Simulation summary

| formula | symmetry | case | functional | remark | result |
|---|---|---|---|---|---|
| 2×1-reconstructed (100) face of silicon with each row consisting of identically oriented OH–Si–Si–H dimers | - | band of the O-H stretch of OH bonded to Si (one mode per cell) at the reacting site after the step O-H* + O-MoO2Cl* → (O)2MoO2* + HCl (earlier: MoO2Cl2 binds at O-H and loses Cl as HCl), lateral cell size 1.2 nm² | r2SCAN+rVV10 | not checked against measurements; the product may have lower forms | infrared intensity (per cell, field normal to the surface) 27 km/mol |
| otherwise clean Ge(111)-2×2 with adatoms | - | reaction F* + H* → HF(g) (recombinative desorption) at an adatom and the nearest rest atom (Ge-F and Sn-H), 1.66 nm² cell | HSE06-D3(BJ)//r2SCAN+rVV10 | r2SCAN+rVV10 missed its lab check on barriers | activation barrier 1.30 eV; reverse barrier (from the adsorbed products) 0.84 eV |
| non-crystalline Ga-Zn oxide of metal composition Ga:Zn = 1:1 | - | O atom (bonded to 3 Ga; 2.64 Å from the defect) at interstitial H (charge -1; as H on metal; nearest metals Ga at 1.5 Å, Zn at 2.1 Å, Ga at 2.7 Å, Zn at 2.9 Å and Ga at 3.1 Å) | LAK on r2SCAN geometries | such values missed their lab check; a learned potential made the glass; usually not the lowest form at this charge; includes a lasting rearrangement of the glass | quadrupole coupling C_Q of ¹⁷O 4.67 MHz |
| Si–Br bond-breaking reaction of Si(SiH₃)₃–Br, a cluster model for Si following halogen-based etching, with HF₂⁻(aq) | - | associative attack at 1 molar etchant, with 6 more water molecules included explicitly | r2SCAN-D4/SMD//B3LYP-D4 | this method missed its lab check; no saddle was found, so a constrained structure stands in for it | Gibbs energy of the second transition state relative to the separated reactants (Si-Br breaks, 25 °C) -2.2 kJ/mol |
| a single Mn adatom on Al(100) | - | - | r2SCAN+rVV10 | - | distance to the nearest Al atom (at the easiest hop's saddle) 2.57 Å; height above the clean surface's outermost atom (at the easiest hop's saddle) 1.93 Å; magnitude of its Hirshfeld spin moment (at the easiest hop's saddle) 4.88 μB |
| amorphous Ga-Zn oxide (Ga:Zn = 1:5) | - | Zn atom (neighbours O at 1.98, 1.99, 2.03 and 2.04 Å; nearest metal Zn at 2.84 Å; 3.05 Å from the defect) at an O vacancy with one H 3.4 Å away (charge 0; as H on metal; the missing O was bonded to 1 Ga and 3 Zn; the metals nearest to the vacant site are Ga at 1.6 Å, Zn at 1.9 Å, Zn at 2.4 Å, Zn at 2.5 Å and Zn at 3.3 Å) | HSE06 on r2SCAN geometries | a learned potential made the glass; the structure isn't a minimum in HSE06; this form is never the stable one in HSE06 | net s spin on the atom (in its PAW sphere) 0.002 electrons; net p spin on the atom (in its PAW sphere) 0.002 electrons; net d spin on the atom (in its PAW sphere) 0.001 electrons |
| silicon nitride wet-etch step in which aqueous H₃O⁺ breaks the Si-N bond of the model cluster Si(NH₂)₂(OH)-NHSiH₃ by acid hydrolysis | - | associative attack at 1 molar etchant, with 6 more water molecules included explicitly | ωB97M-V/SMD//B3LYP-D4 | this method missed its lab check; the change with temperature is unreliable; probably overstates the barrier, as another protonated group would leave first; ωB97M-V's Si-N barriers are far below those from measured etch rates | Gibbs energy barrier at 80 °C (largest rise from the reactants or any minimum reached first) 71.0 kJ/mol; log10 of the Eyring rate per bond in s⁻¹ (80 °C, 1 mol/L of etchant) 2.4; Gibbs energy barrier at 160 °C (largest rise from the reactants or any minimum reached first) 73.0 kJ/mol; log10 of the Eyring rate per bond in s⁻¹ (160 °C, 1 mol/L of etchant) 4.2 |
| AlCTa₂ | P6₃/mmc, hexagonal | vacancy-mediated Nb diffusion, replacing aluminum, with an aluminum-site vacancy as its partner | PBEsol on r2SCAN geometries | not checked against measurements | solute-vacancy binding energy (positive if they attract) -0.06 eV |